{"compound": "periclase (MgO)", "system": "Ni_Mg, charge +1, spin 1/2, about D4h symmetry, nucleus: Mg with 6 O at 2.08 to 2.11 Å, 4.23 Å from the atom with the most spin, mean of 2 alike", "method": "DD-PBE0 on HSE06 geometries", "²⁵Mg quadrupolar coupling constant CQ [MHz]": 0.17, "Voronoi atomic spin population ρ [electrons]": 0.005}
{"compound": "4H-SiC", "system": "Be_Si-Mg_Si associate, 4H polytype, charge -1, spin 1/2, on the hexagonal site of Si and the hexagonal site of Si, about C1 symmetry, nucleus: Mg with 4 C at 2.06 to 2.19 Å, part of the defect, 2.17 Å from the atom with the most spin", "method": "DD-PBE0 on HSE06 geometries", "remark": "may be spin-contaminated", "²⁵Mg quadrupolar coupling constant CQ [MHz]": -14.2, "Voronoi atomic spin population ρ [electrons]": 0.067}
{"compound": "ferroelectric orthorhombic HfO2", "system": "Mg_Hf-Sc_Hf associate, charge 0, spin 1/2, about C1 symmetry, nucleus: Mg with 7 O at 1.98 to 2.43 Å, part of the defect, 2.43 Å from the atom with the most spin", "method": "r²SCAN on HSE06 geometries", "remark": "a lower, rearranged state exists; the electron may be partly the host's own", "²⁵Mg quadrupolar coupling constant CQ [MHz]": 9.66, "Voronoi atomic spin population ρ [electrons]": -0.001}
{"compound": "α-Al2O3", "space_group": "R-3c", "system": "Mg_Al-Zr_Al associate, charge +1, spin 1/2, about C1 symmetry, nucleus: Mg with 6 O at 1.89 to 2.37 Å, part of the defect, 2.37 Å from the atom with the most spin", "method": "r²SCAN on HSE06 geometries", "²⁵Mg quadrupolar coupling constant CQ [MHz]": 10.3, "Voronoi atomic spin population ρ [electrons]": 0.004}
{"compound": "low quartz (SiO2)", "system": "Ga_Si-Mg_Si associate, charge 0, spin 1/2, about C1 symmetry, nucleus: Mg with 4 O at 1.83 to 2.27 Å, part of the defect, 2.13 Å from the atom with the most spin", "method": "r²SCAN on HSE06 geometries", "²⁵Mg quadrupolar coupling constant CQ [MHz]": -24.3, "Voronoi atomic spin population ρ [electrons]": -0.003}
{"compound": "zinc-blende GaP", "system": "Mg_Ga-V_P associate, charge -3, spin 1/2, about Cs symmetry, nucleus: Mg with 3 P at 2.59 to 2.64 Å and 3 Ga at 2.80 to 2.95 Å, part of the defect, 2.94 Å from the atom with the most spin", "method": "PBEsol on HSE06 geometries", "²⁵Mg quadrupolar coupling constant CQ [MHz]": -2.43, "Voronoi atomic spin population ρ [electrons]": 0.060}
{"compound": "h-BN", "system": "Mg_B-O_N associate, at the measured lattice, charge -1, spin 1/2, about Cs symmetry, nucleus: Mg with 3 N at 1.92 to 2.29 Å and 1 O at 2.01 Å, part of the defect, 2.39 Å from the atom with the most spin", "method": "HSE06 hybrid DFT", "²⁵Mg quadrupolar coupling constant CQ [MHz]": 15.8, "η_EFG": 0.51, "Voronoi atomic spin population ρ [electrons]": 0.167, "local s-channel spin population (PAW-sphere projection) [electrons]": 0.021, "p-orbital spin population in the atom's PAW sphere [electrons]": 0.023, "d contribution to the site's PAW-sphere spin magnetisation [electrons]": 0.006}
{"compound": "tetragonal SrTiO3", "space_group": "I4/mcm", "system": "Mg_Ti-V_O associate, charge +1, spin 1/2, on the O site with 4 Sr and 2 Ti at a mean 2.49 Å, about C1 symmetry, nucleus: Mg with 5 O at 1.94 to 2.01 Å, part of the defect, 4.21 Å from the atom with the most spin", "method": "HSE06 hybrid DFT", "remark": "this charge is never the stable one; some of the distortion may be the host's own", "²⁵Mg quadrupolar coupling constant CQ [MHz]": 9.87, "η_EFG": 0.06, "Voronoi atomic spin population ρ [electrons]": 0.000}